Calculated properties

formula & symmetry & case & theory & remark & result & experiment \\
\hline
SnSi$_4$C$_5$ & P3m1 & $\mathrm{Bi_{Sn}}$ defect, site fraction 1/4 & DFT-PBEsol & doubtful: the moment doesn't fit the electron count, so bands are partly filled on this k-mesh & M$_{tot}$ per cell 0.871 μ_B; maximum atom-resolved spin moment 0.191 μ_B & - \\
Pd & Fm-3m & neutral N interstitial, 27-atom cell, from the pure elements & DFT-PBE & - & E$_{form}$ 1.47 eV & - \\
rock-salt ZrN & Fm-3m & (001) surface, 13.7 Å film & DFT-PBEsol & - & work function 2.36 eV & ZrN (Fm-3m): work function 3.9 eV \\
calcium carbodiimide & C2/m & $\mathrm{Vac_{Ca}}$[0] defect, (0001) biaxial strain ε = -0.5%, 32-atom cell, relative to the pure elements & DFT-PBEsol & - & E$_{form}$ 8.10 eV & - \\
SnGeSeTe & P2$_1$/m & 2D form, 4-layer & rev-vdW-DF2 & - & electron affinity 4.21 eV & - \\
Al$_3$PAs$_2$ & Imm2 & $\mathrm{Vac_{Al}}$[0] defect (next to 2 As and 2 P), cell size N$_{atoms}$ = 30 & DFT-PBE & - & M$_{tot}$ per cell 0.970 μ_B; maximum atom-resolved spin moment 0.214 μ_B & - \\
marcasite-type iron diphosphide & - & (010) face, 11.3 Å slab & PW91 & doubtful & electron affinity 5.14 eV & - \\
A-type Lu2O3 & P-3m1 & - & DFT-PBEsol & - & ε$_∞$ (isotropic average) 4.632; direction-averaged n(0) 2.152; extraordinary minus ordinary refractive index -0.036 & Lu2O3 (Ia-3): electronic permittivity 4, refractive index 1.91 (ceramic) \\
cobalt metal & - & (111) thin film, thickness of about 8 Å, with substitution of the outermost Co by Pd & RPBE & - & magnetization M 0.95 μ_B/atom & - \\
TiAu$_4$ & C2/m & $\mathrm{Cu_{Au}}$ defect, site fraction 1/24 & SevenNet-0 (machine-learned potential) & - & ΔE$_{sub}$ 0.05 eV & - \\
SnGeO4 & P2/c & neutral Ge vacancy, 24-atom cell & DFT (LDA) & - & M$_{tot}$ per cell 4 μ_B; maximum atom-resolved spin moment 0.776 μ_B & - \\
CdCl2-type cobalt dichloride & R$\bar{3}$m & - & DFT (LDA) & - & maximum atom-resolved spin moment 2.449 μ_B & ordered moment 3.1 μB (rhombohedral, for Co, neutron diffraction) \\
PtNiSi$_2$ & Pmc2$_1$ & $\mathrm{Vac_{Ni}}$[0] defect, cell size N$_{atoms}$ = 32 & r2SCAN+rVV10 & - & electronic density of states near the Fermi level (within about 0.4 eV) 0.251 states/eV per atom & - \\
Ca$_3$VCAs$_2$ & P$\bar{6}$m2 & - & DFT-r2SCAN & - & electronic density of states near the Fermi level (within about 0.4 eV) 0.517 states/eV per atom; spin polarization ratio near the Fermi energy 28.81 %; maximum atom-resolved spin moment 1.789 μ_B & - \\
Na$_3$AgIn$_2$ & Fd$\bar{3}$m & $\mathrm{Vac_{Ag}}$[0] defect, 24-atom supercell, elemental reference states & DFT-r2SCAN & - & E$_{form}$ 0.75 eV & - \\
FeCo$_3$B$_2$ & Fmm2 & - & DFT-PBE & - & magnetization M 0.91 μ_B/atom & - \\
MgZnSiO$_4$ & C2/m & - & DFT-r2SCAN & - & calculated E$_{gap}$ 4.08 eV & - \\
Fe$_4$Ni & Fmmm & (010) face, 8.0 Å slab & SevenNet-0 (machine-learned potential) & - & surface energy 1.46 J m⁻² & - \\
rock salt rubidium bromide & Fm$\bar{3}$m & - & DFT-PBE & - & calculated E$_{gap}$ 4.19 eV & band gap 7.7 eV (single crystal) \\
WSiC$_2$ & R3m & - & DFT (LDA) & - & electronic density of states near the Fermi level (within about 0.4 eV) 0.421 states/eV per atom & - \\
tantalum(III) nitride & P$\bar{6}$2m & - & AM05 & - & calculated E$_{gap}$ 0.00 eV & band gap 0 eV (ε, hexagonal, a metal, no gap) \\
Rb$_2$Pd$_3$Se$_4$ & Fddd & (010) face, 5.5 Å slab & DFT-r2SCAN & - & E$_{vac}$ − E$_{VBM}$ 3.54 eV & - \\
Ni$_2$GaSb & Pmn2$_1$ & (100) face, 3.7 Å slab & DFT-PBEsol & - & mean nearest-neighbour (NN) spacing 2.392 angstrom; distance between the top and bottom atomic planes of the slab 2.970 angstrom; minimum interatomic distance 2.359 angstrom & - \\
lonsdaleite elemental silicon & - & (0001) face, 15.9 Å film with H-terminated surfaces & DFT-HSE06 & - & electron affinity 3.59 eV & - \\
Li$_2$VAlO$_4$ & Pmmn & (100) face, 4.0 Å slab & DFT-PBEsol & - & maximum atom-resolved spin moment 1.389 μ_B & - \\
Fe2CoAl & P4/mmm & (110) surface, 7.7 Å film & BLYP & doubtful: it includes the strain energy of another functional's geometry & surface energy 1.48 J m⁻² & - \\
LaNi$_2$P$_2$ & I4/mmm & $\mathrm{S_{P}}$ defect, dopant: S, 10% & DFT (LDA) & - & electronic density of states near the Fermi level (within about 0.4 eV) 0.637 states/eV per atom & - \\
Al$_3$GaO$_6$ & R3 & $\mathrm{Sn_{Al}}$ defect (site 2 of 3), dopant: Sn, 8.33% & PBEsol+D3(BJ) & - & M$_{tot}$ per cell 0.926 μ_B; maximum atom-resolved spin moment 0.250 μ_B & - \\
Ti3C2Ge & P63/mmc & - & PW91 & - & electronic density of states near the Fermi level (within about 0.4 eV) 0.319 states/eV per atom & - \\
In$_3$GaP$_2$As$_2$ & P3m1 & $\mathrm{Vac_{As}}$[0] defect (next to 1 Ga and 3 In), cell size N$_{atoms}$ = 32 & DFT-PBEsol & - & average outward relaxation of the first-neighbor shell around the defect -0.135 angstrom; maximum host-atom displacement Δr$_{max}$ 0.462 angstrom & - \\
B$_2$TaNbO$_8$ & I$\bar{4}$m2 & $\mathrm{Ta_{Nb}}$[0] defect, 48-atom supercell, elemental reference states & SevenNet-0 (machine-learned potential) & - & E$_{form}$ -1.15 eV & - \\
HfTiSe$_2$Te$_2$ & Pm & 2D form, 1L & r2SCAN+rVV10 & doubtful & work function 5.00 eV & - \\